{"formula": "intermetallic AuCu₃(1 0 0)", "sg": "I4/mmm", "case": "3.7 Å thin film", "xc": "DFT-HSE06", "remark": "doubtful: it includes the strain energy of another functional's geometry", "specific surface energy [J m⁻²]": 1.30}
{"formula": "TlZnCl3", "sg": "C2/m", "xc": "DFT-r2SCAN", "hole effective mass (harmonic mean over directions) [m₀]": 1.241}
{"formula": "Hf₃Sb (hafnium antimonide)", "sg": "I4̄", "xc": "DFT-PBEsol", "volume [Å3/atom]": 21.7}
{"formula": "Hf₃Si (hafnium silicide)", "sg": "I4̄", "case": "(1 1 0)-oriented surface, 7.6 Å thin film", "xc": "r2SCAN+D3(BJ)-ATM", "work function [eV]": 3.41}
{"formula": "CrRh2", "sg": "P63/mmc", "case": "(0001) surface, 12.7 Å film", "xc": "DFT-PBEsol", "work function [eV]": 4.68}
{"formula": "intermetallic ZrPtZnIn", "sg": "F4̄3m", "xc": "SevenNet-l3i5 (machine-learned potential)", "formation energy [eV per atom]": -0.54}
{"formula": "KNaPH", "sg": "P3m1", "case": "K-site Rb, site fraction 1/18", "xc": "M08-SO", "calculated maximum gap around the Fermi energy [eV]": 2.976, "calculated energy of the lowest unoccupied state relative to the highest occupied state [eV]": 2.976}
{"formula": "intermetallic Y₈Zn₂In(1 1 0)", "sg": "C2/m", "case": "9.6 Å thin film", "xc": "DFT-PBEsol", "N(E) within ~0.2 eV of E_F [states/eV per atom]": 1.291}
{"formula": "W", "case": "substitutional Sn atom, site fraction 1/54", "xc": "DFT (LDA)", "remark": "doubtful: it includes the strain energy of another functional's geometry", "substitution energy [eV]": 1.23}
{"formula": "intermetallic La₂Pd₄CuGa₃", "sg": "P4̄m2", "case": "neutral Ga antisite on the Pd site (site 2 of 3), 30-atom cell, μ_i = μ_i(pure element)", "xc": "DFT-r2SCAN", "energy of formation [eV]": 0.50}
{"formula": "TiV₂MoN₄ (titanium vanadium molybdenum nitride)", "sg": "P3m1", "case": "neutral vacant vanadium site (site 2 of 2), supercell size: 32 atoms", "xc": "DFT-r2SCAN", "N(E) within ~0.4 eV of E_F [states/eV per atom]": 0.377}
{"formula": "WTi₂Si₂C₅", "sg": "R3m", "case": "C-site N (site 3 of 5), site fraction 1/20", "xc": "PET-OMAD-S (machine-learned potential)", "substitution energy [eV]": -3.01}
{"formula": "MgAl2Se4", "case": "Ge substituting for Al in a sheet, 1 in 8", "xc": "DFT-HSE06", "remark": "doubtful", "calculated maximum gap around the Fermi energy [eV]": 0.279, "total spin moment per cell [Bohr magnetons]": 0.500, "max. atomic spin moment m_s [Bohr magnetons]": 0.100}
{"formula": "intermetallic FeCo₄", "sg": "I4/m", "xc": "r2SCAN-L", "total magnetic moment per atom [μB per atom]": 1.93, "experimental value": "Fe0.2Co0.8 (alloy): saturation moment per atom 1.95 μB"}
{"formula": "L12 Pu₃Ga(1 1 1)", "case": "5.1 Å thin film", "xc": "DFT-HSE06", "remark": "not the ground state", "total magnetic moment per atom [μB per atom]": 4.41}
{"formula": "CuPt-ordered GaP₀.₅As₀.₅", "sg": "R3m", "xc": "DFT-r2SCAN", "volume [Å3/atom]": 21.5}
{"formula": "intermetallic Ta₂WMn", "sg": "Pmma", "xc": "BEEF-vdW", "calculated bandgap [eV]": 0.00}
{"formula": "ordered WSSe₀.₅Te₀.₅", "sg": "P3m1", "case": "neutral vacant S site (site 3 of 4), supercell size: 36 atoms", "xc": "PBEsol0", "remark": "doubtful: the run may have ended in a false, metastable or unconverged electronic or spin state", "calculated maximum gap around the Fermi energy [eV]": 0.761, "calculated energy of the lowest unoccupied state relative to the highest occupied state [eV]": 0.761}
{"formula": "ScCuSSe(1 0 0)", "sg": "C2/m", "case": "18.6 Å thin film", "xc": "r2SCAN+D3(BJ)", "valence band maximum below the vacuum level [eV]": 4.84}
{"formula": "AgBrCl", "sg": "Cm", "case": "freestanding sheet, layer count 3", "xc": "DFT-r2SCAN", "calculated bandgap [eV]": 0.00}
{"formula": "TaSe₂H", "sg": "R3m", "case": "freestanding sheet, 1 monolayer", "xc": "rev-vdW-DF2", "EA [eV]": 3.86}
{"formula": "ordered Hf₀.₈Zr₀.₂Se₁.₂Te₀.₈", "sg": "P3m1", "case": "neutral interstitial O, 45-atom cell, μ_i = μ_i(pure element)", "xc": "DFT-PBEsol", "remark": "doubtful: it includes the strain energy of another functional's geometry", "energy of formation [eV]": -2.53}
{"formula": "Sc₅GaN₆ (scandium gallium nitride)", "sg": "C2/m", "case": "(0 1 0)-oriented surface, 4.7 Å thin film", "xc": "DFT (LDA)", "work function [eV]": 3.75}
{"formula": "cubic perovskite BaMoO3", "sg": "Pm-3m", "xc": "OFR2", "N(E) within ~0.4 eV of E_F [states/eV per atom]": 0.403}